Calculated properties

GeSe<sub>2</sub> (amorphous), one CO2 molecule, one amorphous cell, at the diffusion path's bottleneck, nearest atom 2.42 Å from its center in the gas-free matrix, minimum penetrant–matrix distance O–Se 2.83 Å
functional: rev-vdW-DF2 on r²SCAN+rVV10 geometries
remark: not checked against measurements; a learned potential made the glass
barrier to permeation (highest point of the easiest path through the glass, relative to the free gas): 0.75 eV
barrier to diffusion (highest point of the easiest path through the glass, relative to the lowest site): 0.92 eV

adjacent Zr_Mo–O_S complex in free-standing monolayer 2H-MoS<sub>2</sub>
functional: r²SCAN+rVV10 with spin–orbit coupling
remark: such values missed their lab check
transition level above valence band (+1/0): -0.26 eV
transition level below conduction band (+1/0): 1.99 eV
transition level relative to the vacuum level (+1/0): -6.39 eV
transition level above valence band (0/-1): 0.74 eV
transition level below conduction band (0/-1): 0.99 eV
transition level relative to the vacuum level (0/-1): -5.38 eV

quartz-type germanium(IV) oxide, palladium diffusing interstitially, path: the lowest for long-range travel along one line, charge 0
functional: HSE06
remark: not checked against measurements
migration barrier: 0.35 eV

clean β-Ga<sub>2</sub>O<sub>3</sub> (010) surface, ordered monolayer of the amine C12H27N (R-NH2 → RNH2*, R = dodecyl), surface density 1.46 molecules per nm², 1 in each cell
functional: rev-vdW-DF2
remark: this kind of calculation missed its lab check
monolayer thickness (from the uncoated surface's top atom to the molecules', not counting H): 4.2 Å

reaction Ni(CH2CHCH2)(Cp)* → Ni(CH2CHCH)(Cp)* + H* on Ni-terminated δ-Ni2Si(100) (axes b < a < c) precovered with 13.4 Si per nm², periodic surface cell of 1.05 square nanometres
functional: harmonic transition-state theory on optB88-vdW//rev-vdW-DF2
remark: the same calculation in rev-vdW-DF2 missed its lab check on clean surfaces' barriers; the surface itself rearranges; may be too fast, as any rise to the separated fragments isn't counted
log10 of the forward rate constant in s⁻¹ (200 °C): -3.0
log10 of the forward rate constant in s⁻¹ (300 °C): -0.1
log10 of the forward rate constant in s⁻¹ (400 °C): 1.9
log10 of the reaction probability per collision from the gas (300 °C): 0.0

wurtzite ZnO in P63mc, Na on Zn's site next to Na on Zn's site, in its lowest form at each charge
functional: r2SCAN
remark: the pair may not be bound; not checked against measurements
relaxation volume (charge -2, Fermi level at the valence band top): 9.0 Å³
relaxation volume (charge -2, Fermi level at the conduction band bottom): 5.7 Å³
slope of the formation energy with tensile biaxial strain in the (001) plane (charge -2, Fermi level at the valence band top): -106 meV/%
slope of the formation energy with tensile strain under uniaxial stress along [100] (charge -2, Fermi level at the valence band top, minimum over orientations): -30 meV/%
slope of the formation energy with tensile strain under uniaxial stress along [100] (charge -2, Fermi level at the valence band top, maximum over orientations): -27 meV/%

[Ba(C<sub>2</sub>H<sub>3</sub>O<sub>2</sub>)(H<sub>2</sub>O)<sub>8</sub>]+ in water, tricapped trigonal prismatic, singlet, ligand bound by 1 carboxyl O; ligand, in any protonation state: acetate
functional: B3LYP-D4/C-PCM with no outer waters
O-H bond length of the most positive H: 0.970 Å
zero-point energy: 619.3 kJ/mol
coordination number of Ba: 9

gaseous CF3SH, name: trifluoromethanethiol
functional: binary-encounter-Bethe (BEB) theory on G0W0 levels//ωB97X-D3(BJ)
remark: not checked against measurements
electron energy at the peak of the ionization cross section: 97 eV

amorphous gallium zinc oxide with an atomic Ga:Zn ratio of 1:2, Ga atom (neighbours O at 1.83, 1.84 and 1.87 Å; H at 1.62 Å; nearest metal Zn at 2.78 Å; 1.62 Å from the defect) at an O vacancy with one H 2.1 Å away (charge +1; as H on metal; the missing O was bonded to 3 Ga; the metals nearest to the vacant site are Ga at 1.9 Å, Ga at 2.2 Å, Ga at 2.4 Å, Zn at 2.6 Å and Zn at 2.7 Å)
functional: r²SCAN ΔSCF
remark: not checked against measurements; a learned potential made the glass; without the cell's charged background, about 0.2 eV higher per unit of positive charge
core-level Ga 2p binding-energy shift (relative to its element's mean in the defect-free film): 0.19 eV

twin boundary on (41-53) in WC-type WC
functional: PBEsol + Landauer transport
remark: the same calculation in r2SCAN missed its lab check on pure metals' clean boundaries
specific resistance: 5.27 fΩ m²
mean electron reflection probability: 61.8 %
Landauer conductance per area: 0.1173 ×10¹⁵ S/m²

zincblende Si<sub>0.5</sub>Ge<sub>0.5</sub>, niobium atom occupying a silicon lattice site, an ordered alloy, charge -1, spin 1, about Td symmetry, nucleus: Si with 4 Ge at 2.39 to 2.40 Å, 7.87 Å from the atom with the most spin, mean of 12 alike
functional: r²SCAN on HSE06 geometries
remark: the isotropic part lacks core polarization
isotropic ²⁹Si hyperfine coupling a: -1.10 MHz
axial ²⁹Si hyperfine coupling b (A∥ = a + 2b): 0.07 MHz

adsorbate-free Al(111), C atom (in CO; bonded to O, and to Al of the surface) of the adsorbed product of the step Ni(CO)4 → Ni(CO)3* + CO*, coverage = 0.91/nm2
functional: RPBE ΔSCF on r²SCAN+rVV10 geometries
remark: its lab check passed, but had no case like this; the product may have lower forms
core-level C 1s binding energy (from the Fermi level, calibrated to one measured line): 285.55 eV

amorphous indium gallium zinc oxide with an atomic ratio of In:Ga:Zn = 3:1:1, Zn atom (with a share of the trapped electrons; neighbours O at 1.98, 2.02 and 2.06 Å; nearest metal In at 2.55 Å; 1.66 Å from the defect) at an O vacancy holding one H (charge -1; as H on metal; the missing O was bonded to 2 In and 2 Zn; nearest metals Zn at 1.7 Å, In at 1.9 Å, Zn at 2.2 Å, In at 2.4 Å and Zn at 3.3 Å)
functional: r2SCAN
remark: such values missed their lab check; a learned potential made the glass; it may ionize in a larger cell; metals trap two of the electrons, and in HSE06 such forms are almost never as stable as charge +1
quadrupole coupling C_Q of ⁶⁷Zn: 11.4 MHz
field-gradient asymmetry η: 0.87

bare (110) face of In<sub>0.5</sub>Ga<sub>0.5</sub>As, surface Ga atom (bonded to 3 As, and to Cl of the adsorbate; 0.4 Å below the adsorbate-free surface's top heavy atom) beside reacted SiH2Cl2 (split into ClH2Si (on As) and Cl (on Ga)), coverage = 0.69/nm2
functional: PBEsol ΔSCF on r²SCAN+rVV10 geometries
remark: its lab check passed, but had no case like this; the alloy is an ordered stand-in; its calibration, in a metal, may not carry over; other products may be lower
core-level Ga 2p3/2 binding energy (from the vacuum level of the adsorbate-free surface, calibrated to one measured line): 1121.73 eV

In on P's site near the interface of pseudomorphic In0.5Ga0.5As on InP(001), 5.2 Å into the InP from interface 1, at a site bonded to 4 In
functional: TASK
remark: one site in one model; the same calculation in HSE06 missed its lab check
effective correlation energy U (charge 0): 0.35 eV
effective correlation energy U (charge -1): 0.43 eV

clean (001)-oriented C54 TiSi<sub>2</sub> surface, Cl atom (in Cl2MoO; bonded to Mo, and to Ti of the surface; Cl-Mo 2.41 Å, Cl-surface Ti 2.46 Å) of reacted MoOCl4 (split into Cl2Mo (on Si and Ti), O (on Si and Ti) and 2 × Cl (on Ti)), coverage = 0.64/nm2
functional: r²SCAN+rVV10
remark: the thin slab distorts; the surface is metastable, as it has a lower form; other products may be lower
height above the adsorbate-free surface's top heavy atom: 2.5 Å

4H-carborundum in No. 186, mercury atom occupying a silicon lattice site, 4H polytype, charge +1, spin 3/2, on the hexagonal site of Si, about C3v symmetry, nucleus: Si with 4 C at 1.86 to 1.89 Å, 1.86 Å from the atom with the most spin, mean of 6 alike
functional: DD-PBE0 on HSE06 geometries
net spin on the atom (in its Voronoi cell): 0.011 electrons

Si2N2O in Cmc21, F on O's site next to P on Si's site, charge -1, spin 1/2, about C1 symmetry, nucleus: F with 1 Si at 1.59 Å, part of the defect, 3.33 Å from the atom with the most spin
functional: HSE06
remark: this charge is never the stable one; in a test radical the isotropic part was over 25% off the all-electron value
principal ¹⁹F hyperfine value (smallest in size): 1.36 MHz
principal ¹⁹F hyperfine value (middle in size): -1.50 MHz
principal ¹⁹F hyperfine value (largest in size): -1.97 MHz
core-polarization part of the isotropic ¹⁹F hyperfine coupling: -0.01 MHz

α-quartz silicon(IV) oxide, pair made of a sulfur atom occupying an oxygen lattice site and the oxygen vacancy, charge -1, spin 1/2, about C1 symmetry, nucleus: Si with 2 O at 1.66 to 1.69 Å, 1 S at 2.15 Å and 1 Si at 2.37 Å, with the most spin
functional: r²SCAN on HSE06 geometries
remark: a lower, rearranged state exists; the isotropic part lacks core polarization
isotropic ²⁹Si hyperfine coupling a: -584 MHz
axial ²⁹Si hyperfine coupling b (A∥ = a + 2b): -26.3 MHz

anatase TiO2 in I41/amd, Ni on Ti's site, charge -1, spin 1/2, about D2d symmetry, nucleus: Ti with 6 O at 1.85 to 1.99 Å, 3.75 Å from the atom with the most spin, mean of 4 alike
functional: r²SCAN on HSE06 geometries
net spin on the atom (in its Voronoi cell): 0.015 electrons

non-polar Pbcn phase of HfO<sub>2</sub> with 6.25% of the cations replaced by Al and 6.25% by Nb, epitaxially strained to the (001) plane of the polar phase at -2% biaxial strain, in its own lowest-energy orientation, single Hf<sub>28</sub>Al<sub>2</sub>Nb<sub>2</sub>O<sub>64</sub> SQS
functional: HSE06 on r²SCAN+rVV10 geometries
remark: not checked against measurements
energy relative to the polar Pca21 film: -77.0 meV per formula unit

SiO2 on Si(001) under 1.5% biaxial tension, Si vacancy (charge +2; 2.1 Å into the Si from the interface; nearest its centre are Si at 0.8 Å, O at 1.1 Å and O at 2.3 Å) in a stack
functional: PBEsol on HSE06 geometries
remark: atoms' shifts narrowly missed their lab check; one small model of the interface; atoms move off their sites
initial-state Si 2p binding-energy shift caused by the defect (one atom 3.6 Å from the defect's centre, the lower in value of 2 sorts there): 0.65 eV
initial-state Si 2p binding-energy shift caused by the defect (one atom 3.6 Å from the defect's centre, the higher in value of 2 sorts there): 0.71 eV
initial-state Si 2p binding-energy shift caused by the defect (mean over 2 atoms 3.8 Å from the defect's centre): 0.55 eV
initial-state Si 2p binding-energy shift caused by the defect (one atom 3.9 Å from the defect's centre, the lower in value of 2 sorts there): 0.51 eV
initial-state Si 2p binding-energy shift caused by the defect (one atom 3.9 Å from the defect's centre, the higher in value of 2 sorts there): 0.75 eV
initial-state Si 2p binding-energy shift caused by the defect (one atom 4.0 Å from the defect's centre): 0.61 eV

gaseous SiMe3(OEt), name: ethoxytrimethylsilane
functional: binary-encounter-Bethe (BEB) theory on G0W0 levels//ωB97X-D3(BJ)
remark: this method missed its lab check
peak total electron-impact ionization cross section: 20.5 Å²

gaseous Ga(O2CH)2, name: bis(formato)gallium
functional: binary-encounter-Bethe (BEB) theory on G0W0 levels//ωB97X-D3(BJ)
remark: not checked against measurements
electron energy at the peak of the ionization cross section: 94 eV

single gold adatom on iridium (111) subjected to 3% in-plane biaxial compression
functional: r²SCAN+rVV10
distance to the nearest Ir atom (at its lowest site): 2.68 Å
height above the clean surface's outermost atom (at its lowest site): 2.20 Å
Bader charge (at its lowest site): -0.05 e
magnitude of its Hirshfeld spin moment (at its lowest site): 0.00 μB
energy in the hcp hollow less that in the fcc hollow: 0.068 eV

polar Pca2₁ phase of HfO<sub>2</sub> doped with N on 3.12% of anion sites and compensated by vacancies on 1.56% of O sites, (001)-oriented layer strained -2% along both in-plane axes, Hf<sub>32</sub>O<sub>61</sub>N<sub>2</sub> cell
functional: r²SCAN+rVV10
effective coordination number of Hf: 6.7
mean bond length of Hf: 2.115 Å
effective coordination number of O: 3.4
mean bond length of O: 2.113 Å
effective coordination number of N: 3.9
mean bond length of N: 2.105 Å

cubic cobalt monosilicide (CoSi) in No. 198, randomly distributed C interstitials, 12.0 per 100 host sites, ferromagnetic initial configuration, static lattice, directionally averaged, two-current model
functional: PBEsol + Kubo-Greenwood
remark: not checked against measurements; spin mixing could raise it; unreliable and perhaps mostly an artifact, as the method gives even the perfect crystal a sizable resistivity; the host has few or slow carriers, so it may be off severalfold; the interstitials may not be on their most stable site; another site could change it twofold or more; the lattice partly rebuilt itself on relaxing; a cell changed shape, which a film might not allow; not fully relaxed
residual resistivity: 316 μΩ cm
residual resistivity per defect concentration: 26 μΩ cm per % of sites

aqueous cleavage of the Ge-Ge bond of GeH3-GeH3 (a cluster model of germanium) by HF2⁻ with NH4⁺, extra explicit H2O: 3, etchant: 1 mol/L, preassociated, pathway: direct, no adduct
functional: ωB97M-V/SMD//B3LYP-D4
remark: this method missed its lab check
electronic energy of the reactant complex relative to the separated reactants: -15.5 kJ/mol
electronic energy of the transition state relative to the separated reactants (Ge-F forms, Ge-Ge breaks and H transfer): 110.4 kJ/mol
electronic energy of the product complex relative to the separated reactants: -18.4 kJ/mol

clean AlN(000-1)-2×2 with Al adatoms, reaction C3H8(g) → CH(CH3)2* + H* (dissociative adsorption; CH(CH3)2 goes to the Al adatom and H to the N rest atom) at an adatom and the nearest rest atom (bare Al and bare N), 1.00 nm² cell
functional: ωB97M-V//r²SCAN+rVV10
remark: not checked against measurements
adsorption energy before reaction (negative if bound): -0.72 eV
reaction energy (from the separated reactants to the product): -2.45 eV

amorphous SiBCN (hydrogen content 8 at.%, cell composition Si<sub>28</sub>B<sub>24</sub>N<sub>54</sub>C<sub>8</sub>H<sub>10</sub>), reaction B-C + HBr → B-Br + H-C of one molecule with one B-C bond, one representative bond, d(B–C) = 1.57 Å, attacked B bound to 2 N + 1 C, leaving C to 2 B + 2 Si, angles to the bond at C = 108°, 113°, 114°
functional: rev-vdW-DF2 on r²SCAN+rVV10 geometries
remark: not checked against measurements; the glass is a bond-switching model; this glass's gap and easiest reactions may be those of defects
energy of the molecule beside the bond before it reacts (relative to the free gas and the empty glass): 2.09 eV

reaction AlH(dmap)* → AlH* + dmap* on Al/Cu-terminated η2-CuAl(001) (axes b < c < a), dmap: 1-dimethylamino-2-propoxide
functional: harmonic transition-state theory on optB88-vdW//rev-vdW-DF2
remark: the same calculation in rev-vdW-DF2 missed its lab check on barriers
log10 of the forward rate constant in s⁻¹ (200 °C): 0.9
log10 of the forward rate constant in s⁻¹ (300 °C): 3.0
log10 of the forward rate constant in s⁻¹ (400 °C): 4.5
log10 of the backward rate constant in s⁻¹ (300 °C, per site at unit coverages): 5.5

Ia-3 In<sub>2</sub>O<sub>3</sub> with 4.8×10²⁰ S atoms/cm³ occupying 1.04% of the O positions, regularly spaced neutral dopants, constrained to the pristine r2SCAN cell, no SO coupling
functional: r2SCAN
remark: not checked against measurements
number of free carriers per dopant in the host's bands: 0.00